Task: estimate the r2SCAN+rVV10 result for Ag lattice-matched in-plane to an Mg(0001) substrate (remark: this method missed its lab check on wetting).
Answer: ΔE_f (ML 1) per atom vs. unstrained bulk metal, negative for wetting 0.24 eV, per-atom energy of added monolayer 2 with the unstrained bulk metal as zero 0.14 eV, per-atom energy of added monolayer 3 with the unstrained bulk metal as zero 0.12 eV, change in surface energy on adding the first monolayer, relative to the bulk metal 0.44 J/m^2, monolayer binding energy per adatom, relative to atoms in vacuum, for the first ML (> 0 if bound) 2.93 eV and E_buried − E_overlayer per film atom, for the first monolayer under the top substrate layer -0.30 eV

Task: estimate the rev-vdW-DF2 result for a coherently strained Rh film on bare ZrN(100) (remark: the same calculation in r2SCAN+rVV10 missed its lab check on wetting).
Answer: ΔE_f (ML 1) per atom vs. unstrained bulk metal, negative for wetting 0.84 eV, per-atom energy of added monolayer 2 with the unstrained bulk metal as zero 0.54 eV, per-atom energy of added monolayer 3 with the unstrained bulk metal as zero -0.34 eV, change in surface energy on adding the first monolayer, relative to the bulk metal 1.29 J/m^2 and monolayer binding energy per adatom, relative to atoms in vacuum, for the first ML (> 0 if bound) 5.27 eV

Q: What does RPBE give for Ti lattice-matched in-plane to an Pt(110) substrate (remark: the same calculation in r2SCAN+rVV10 missed its lab check on wetting)?
A: The ΔE_f (ML 1) per atom vs. unstrained bulk metal, negative for wetting is -1.75 eV, the per-atom energy of added monolayer 2 with the unstrained bulk metal as zero is 0.47 eV, the change in surface energy on adding the first monolayer, relative to the bulk metal is -2.48 J/m^2 and the monolayer binding energy per adatom, relative to atoms in vacuum, for the first ML (> 0 if bound) is 6.56 eV.

Task: estimate the rev-vdW-DF2 result for Os lattice-matched in-plane to an W(110) substrate (remark: the same calculation in r2SCAN+rVV10 missed its lab check on wetting).
Answer: ΔE_f (ML 1) per atom vs. unstrained bulk metal, negative for wetting 0.11 eV, per-atom energy of added monolayer 2 with the unstrained bulk metal as zero 0.60 eV, per-atom energy of added monolayer 3 with the unstrained bulk metal as zero 0.42 eV, change in surface energy on adding the first monolayer, relative to the bulk metal 0.26 J/m^2 and monolayer binding energy per adatom, relative to atoms in vacuum, for the first ML (> 0 if bound) 8.60 eV

Q: What does rev-vdW-DF2 give for pseudomorphic Mo on Os(0001) (remark: the same calculation in r2SCAN+rVV10 missed its lab check on wetting)?
A: The ΔE_f (ML 1) per atom vs. unstrained bulk metal, negative for wetting is 0.01 eV, the per-atom energy of added monolayer 2 with the unstrained bulk metal as zero is 0.32 eV, the per-atom energy of added monolayer 3 with the unstrained bulk metal as zero is 0.36 eV, the change in surface energy on adding the first monolayer, relative to the bulk metal is 0.01 J/m^2, the monolayer binding energy per adatom, relative to atoms in vacuum, for the first ML (> 0 if bound) is 6.75 eV and the E_buried − E_overlayer per film atom, for the first monolayer under the top substrate layer is -0.13 eV.

Q: What does PBEsol give for pseudomorphic Fe on bare TiN(111), ending in Ti (remark: the same calculation in r2SCAN+rVV10 missed its lab check on wetting; the slab's magnetism may be an artefact; a layer relaxed to another structure in this method)?
A: The ΔE_f (ML 1) per atom vs. unstrained bulk metal, negative for wetting is 0.61 eV, the per-atom energy of added monolayer 2 with the unstrained bulk metal as zero is 0.31 eV, the change in surface energy on adding the first monolayer, relative to the bulk metal is 1.27 J/m^2 and the monolayer binding energy per adatom, relative to atoms in vacuum, for the first ML (> 0 if bound) is 5.04 eV.

Q: What does r2SCAN+rVV10 give for pseudomorphic Ni on Pd(100) (remark: this method missed its lab check on wetting; the slab's magnetism may be an artefact)?
A: The ΔE_f (ML 1) per atom vs. unstrained bulk metal, negative for wetting is 0.32 eV, the per-atom energy of added monolayer 2 with the unstrained bulk metal as zero is 0.10 eV, the change in surface energy on adding the first monolayer, relative to the bulk metal is 0.68 J/m^2, the monolayer binding energy per adatom, relative to atoms in vacuum, for the first ML (> 0 if bound) is 4.53 eV and the E_buried − E_overlayer per film atom, for the first monolayer under the top substrate layer is -0.47 eV.

Q: What does r2SCAN+rVV10 give for a coherently strained Re film on bare TiC(100) (remark: this method missed its lab check on wetting)?
A: The ΔE_f (ML 1) per atom vs. unstrained bulk metal, negative for wetting is 1.99 eV, the per-atom energy of added monolayer 2 with the unstrained bulk metal as zero is -1.03 eV, the per-atom energy of added monolayer 3 with the unstrained bulk metal as zero is 0.81 eV, the change in surface energy on adding the first monolayer, relative to the bulk metal is 3.42 J/m^2 and the monolayer binding energy per adatom, relative to atoms in vacuum, for the first ML (> 0 if bound) is 5.97 eV.

Task: estimate the rev-vdW-DF2 result for Au lattice-matched in-plane to an Zr(0001) substrate (remark: the same calculation in r2SCAN+rVV10 missed its lab check on wetting).
Answer: ΔE_f (ML 1) per atom vs. unstrained bulk metal, negative for wetting -0.92 eV, per-atom energy of added monolayer 2 with the unstrained bulk metal as zero 0.14 eV, per-atom energy of added monolayer 3 with the unstrained bulk metal as zero 0.21 eV, change in surface energy on adding the first monolayer, relative to the bulk metal -1.65 J/m^2, monolayer binding energy per adatom, relative to atoms in vacuum, for the first ML (> 0 if bound) 4.29 eV and E_buried − E_overlayer per film atom, for the first monolayer under the top substrate layer 0.43 eV

Q: What does PBEsol give for pseudomorphic Zn on bare TiN(111), ending in Ti (remark: the same calculation in r2SCAN+rVV10 missed its lab check on wetting; the slab's magnetism may be an artefact)?
A: The ΔE_f (ML 1) per atom vs. unstrained bulk metal, negative for wetting is -0.70 eV, the per-atom energy of added monolayer 2 with the unstrained bulk metal as zero is 0.02 eV, the per-atom energy of added monolayer 3 with the unstrained bulk metal as zero is 0.03 eV, the change in surface energy on adding the first monolayer, relative to the bulk metal is -1.46 J/m^2 and the monolayer binding energy per adatom, relative to atoms in vacuum, for the first ML (> 0 if bound) is 2.29 eV.

Q: What does PBEsol give for pseudomorphic Ni on Pt(100) (remark: the same calculation in r2SCAN+rVV10 missed its lab check on wetting)?
A: The ΔE_f (ML 1) per atom vs. unstrained bulk metal, negative for wetting is 0.08 eV, the per-atom energy of added monolayer 2 with the unstrained bulk metal as zero is 0.16 eV, the per-atom energy of added monolayer 3 with the unstrained bulk metal as zero is 0.12 eV, the change in surface energy on adding the first monolayer, relative to the bulk metal is 0.17 J/m^2, the monolayer binding energy per adatom, relative to atoms in vacuum, for the first ML (> 0 if bound) is 5.38 eV and the E_buried − E_overlayer per film atom, for the first monolayer under the top substrate layer is -0.33 eV.

Task: estimate the RPBE result for a coherently strained Co film on bare TiN(100) (remark: the same calculation in r2SCAN+rVV10 missed its lab check on wetting).
Answer: ΔE_f (ML 1) per atom vs. unstrained bulk metal, negative for wetting 1.42 eV, per-atom energy of added monolayer 2 with the unstrained bulk metal as zero -0.33 eV, per-atom energy of added monolayer 3 with the unstrained bulk metal as zero 0.10 eV, change in surface energy on adding the first monolayer, relative to the bulk metal 2.54 J/m^2 and monolayer binding energy per adatom, relative to atoms in vacuum, for the first ML (> 0 if bound) 2.94 eV

Q: What does PBEsol give for Rh lattice-matched in-plane to an Fe(110) substrate (remark: the same calculation in r2SCAN+rVV10 missed its lab check on wetting; a layer relaxed to another structure in this method)?
A: The ΔE_f (ML 1) per atom vs. unstrained bulk metal, negative for wetting is 0.18 eV, the per-atom energy of added monolayer 2 with the unstrained bulk metal as zero is 0.69 eV, the per-atom energy of added monolayer 3 with the unstrained bulk metal as zero is 0.61 eV, the change in surface energy on adding the first monolayer, relative to the bulk metal is 0.53 J/m^2, the monolayer binding energy per adatom, relative to atoms in vacuum, for the first ML (> 0 if bound) is 6.49 eV and the E_buried − E_overlayer per film atom, for the first monolayer under the top substrate layer is 0.41 eV.

Q: What does RPBE give for Pt lattice-matched in-plane to an Al(111) substrate (remark: the same calculation in r2SCAN+rVV10 missed its lab check on wetting)?
A: The ΔE_f (ML 1) per atom vs. unstrained bulk metal, negative for wetting is -0.94 eV, the per-atom energy of added monolayer 2 with the unstrained bulk metal as zero is 0.19 eV, the per-atom energy of added monolayer 3 with the unstrained bulk metal as zero is 0.15 eV, the change in surface energy on adding the first monolayer, relative to the bulk metal is -2.10 J/m^2, the monolayer binding energy per adatom, relative to atoms in vacuum, for the first ML (> 0 if bound) is 5.77 eV and the E_buried − E_overlayer per film atom, for the first monolayer under the top substrate layer is -0.43 eV.

Q: What does RPBE give for a coherently strained W film on bare TiC(100) (remark: the same calculation in r2SCAN+rVV10 missed its lab check on wetting)?
A: The ΔE_f (ML 1) per atom vs. unstrained bulk metal, negative for wetting is 1.57 eV, the per-atom energy of added monolayer 2 with the unstrained bulk metal as zero is 0.13 eV, the per-atom energy of added monolayer 3 with the unstrained bulk metal as zero is 0.34 eV, the change in surface energy on adding the first monolayer, relative to the bulk metal is 2.69 J/m^2 and the monolayer binding energy per adatom, relative to atoms in vacuum, for the first ML (> 0 if bound) is 6.09 eV.

Q: What does RPBE give for pseudomorphic Al on bare TiN(111), ending in Ti (remark: the same calculation in r2SCAN+rVV10 missed its lab check on wetting; the slab's magnetism may be an artefact)?
A: The ΔE_f (ML 1) per atom vs. unstrained bulk metal, negative for wetting is -0.86 eV, the per-atom energy of added monolayer 2 with the unstrained bulk metal as zero is -0.08 eV, the per-atom energy of added monolayer 3 with the unstrained bulk metal as zero is 0.00 eV, the change in surface energy on adding the first monolayer, relative to the bulk metal is -1.77 J/m^2 and the monolayer binding energy per adatom, relative to atoms in vacuum, for the first ML (> 0 if bound) is 4.01 eV.